Ga4Zn2YCa (Amm2, #38)
functional: HSE06 hybrid DFT
theoretical band gap: 0.00 eV

SnIn2MgO6 (R3, #146)
functional: SCAN0
theoretical band gap: 4.53 eV